- polar orthorhombic ZrO₂ with both Si substitution (3.12% of cation sites) and uncompensated O-site vacancies (1.56% of O sites), zero stress, one Zr₃₁SiO₆₃ special quasirandom structure (SQS): r²SCAN (remark: not checked against measurements) B_H 190 GPa, G_VRH 97 GPa
- CH₂C(C)C(C)CH₂O* + O* -> CH₂C(C)C(C)CHO* + OH* on Ru (0001): optB88-vdW//rev-vdW-DF2 (remark: not checked against measurements) ΔE_rxn (species adsorbed separately) 0.51 eV
- amorphous InGaZnO4, Zn atom (bonded to 5 O; 3.00 Å from the defect) at an O vacancy holding one H (charge -1; as H on metal; the missing O was bonded to 1 In and 3 Zn; nearest metals In at 1.4 Å, Zn at 2.2 Å, Zn at 2.4 Å, Zn at 3.0 Å and In at 3.2 Å): r²SCAN (remark: such values missed their lab check; a learned potential made the glass; metals trap two of the electrons, and in HSE06 such forms are almost never as stable as charge +1; includes a lasting rearrangement of the glass) nuclear quadrupole coupling constant C_Q of ⁶⁷Zn 35.7 MHz, electric field gradient asymmetry parameter 0.34
- gas-phase electron-impact dissociative ionization CHFClI + e⁻ → Cl⁺ + CHFI + 2e⁻: B2GP-PLYP-D3(BJ)//ωB97X-D3(BJ) (remark: this method's mean absolute error is over its lab check's limit) thermochemical threshold at 0 K 16.21 eV
- transition state in the aqueous cleavage of the Hf-O bond of Hf(OH)3-OZr(OH)3 (a cluster model of doped or mixed HfO2) by water, 3 further explicit waters, in pure water, hydrolysis; at this point: Hf-O breaks: ωB97M-V/SMD//B3LYP-D4 Wiberg bond index of the Hf–O bond to the leaving group 0.07, IAO-derived charge of the hafnium center 1.78 e, IAO charge on the leaving O -0.86 e
- aqueous cleavage of the Si-O bond of Si(OH)2-O in the ring Si(OH)2O(Si(OH)2O) (a cluster model of strained SiO2) by HF, associative pathway, 3 additional explicit waters, etchant concentration 1 mol/L: ωB97M-V/C-PCM//B3LYP-D4 (remark: this method missed its lab check) Δ‡G at 25 °C (greatest increase from the reactants or any preceding local minimum) 30.8 kJ mol⁻¹, common logarithm of the transition-state theory (TST) rate per bond per second in 1 molar etchant at 25 °C 7.4
- InMe3 adsorbed on dried amorphous SiO2, with strained, exposed Si and 1.4 free OH per nm², coverage 0.69 per nm², reacted: split into InC2H6 (on O) and CH3 (on Si), 1 In-C bond opened: HSE06-D3//r2SCAN+rVV10 (remark: the same calculation in r2SCAN+rVV10 missed its lab check; one small patch, and a learned potential made the glass; the surface is metastable, as it has a lower form; other products may be lower) reactive chemisorption energy, gas-phase reference (negative = exothermic) -3.26 eV
- zinc-blende boron monophosphide, Be(B) center, q = -1, n_def = 1 × 10²⁰ cm⁻³, no scattering by free carriers: HSE06 (partly with r2SCAN force constants) + T-matrix and Boltzmann transport (remark: the same calculation in r2SCAN missed its lab check on dopants that give free carriers) phonon thermal conductivity at 300 K with the defect's mass mismatch but unchanged force constants 534 W m⁻¹ K⁻¹, lattice thermal conductivity at 300 K with defect scattering from force-constant changes only 370 W m⁻¹ K⁻¹
- wurtzite Ga0.75Sc0.25N with In on 8.33% of the cation sites, stress-free, one quasi-random Ga32Sc12In4N48 cell: r2SCAN+rVV10 average Born effective charge of N perpendicular to the c axis -2.79 e, mean BEC of N along c -2.93 e
- ruthenium monoaluminide(3 0 1) surface (Pm3̄m), unreconstructed, vicinal to Al-ended (100), lowest-energy edge termination in PBEsol at midway chemical potentials, whose least coordinated atom is Al with 6 neighbours, with 0.5 more Al atoms per period than the crystal and its terraces would have: PBEsol (remark: not checked against measurements) work function 3.81 eV
- H-covered Ge(110) surface, apart from the reacting sites, reaction SiH2Cl* + H* → SiH2* + HCl(g) (elimination from an adsorbed fragment; the group's Cl leaves with the other site's H) at two bonded surface atoms (Ge-SiH2Cl and Ge-H), 1.36 nm² slab cell: r2SCAN+rVV10 (remark: other bonds change too) ΔZPE of reaction (to separated products) -0.06 eV
- amorphous In-Ga-Zn-O (In:Ga:Zn = 4:1:1), H atom (neighbours Ga at 1.79 Å (which has 4 O), In at 1.84 Å (5 O); nearest O at 2.47 and 2.49 Å) at an O vacancy holding one H (charge 0; as H on metal; the missing O was bonded to 1 In and 2 Ga; nearest metals In at 1.9 Å, Zn at 2.0 Å, In at 2.4 Å, In at 2.5 Å and Ga at 3.4 Å): LAK on r2SCAN geometries (remark: not checked against measurements; a learned potential made the glass; the structure isn't a minimum in HSE06; this form is never the stable one in HSE06) one-third of the trace of the ¹H hyperfine tensor 7.1 MHz, ¹H HFCC (smallest-magnitude principal component) 6.3 MHz, ¹H hyperfine interaction along the principal axis of second-strongest coupling 6.6 MHz, ¹H hyperfine interaction along the principal axis of strongest coupling 8.4 MHz
- gaseous WMe, name: methyltungsten: ωB97X-D3(BJ) Hirshfeld charge on W 0.18 e, Hirshfeld charge of the methyl ligand -0.19 e, Hirshfeld spin on W 4.86, integrated Hirshfeld spin density on the methyl group 0.14
- amorphous Si₃N₄ with 4.3×10¹⁴ cm⁻² NH₂ and 4.3×10¹⁴ cm⁻² NH, bis(cyclopentadienyl)dimethylhafnium adsorbed, lateral cell area: 1.16 nm²: HSE06-D3(BJ)//r2SCAN+rVV10 (remark: not checked against measurements; one patch of a glass that a learned potential made; the slab has a lower form) adsorption energy for molecular (undissociated) adsorption, negative if favorable -0.98 eV
- aqueous [Au(CH₂N₅)(H₂O)] complex, linear, singlet, ligand bound by 1 ring N; ligand, in any protonation state: 5-aminotetrazolate: B3LYP-D4/C-PCM with 12 explicit outer waters average distance between Au and the coordinating ring N of the ligand 2.010 Å, d_avg(Au–OH₂) 2.058 Å, number of solute–outer water hydrogen bonds with the solute as donor 2, number of H-bonds accepted from outer-shell waters 4
- rutile GeO2 (P42/mnm), N on O's site, charge 0, spin 1/2, about C2v symmetry, nucleus: Ge with 5 O at 1.86 to 1.92 Å and 1 N at 1.91 Å, 1.91 Å from the atom with the most spin, mean of 2 alike: HSE06 (remark: the isotropic part lacks core polarization) ⁷³Ge principal hyperfine coupling constant of smallest magnitude 18.7 MHz, intermediate-magnitude principal value of the ⁷³Ge hyperfine tensor 18.8 MHz, ⁷³Ge principal hyperfine coupling constant (largest in magnitude) 20.2 MHz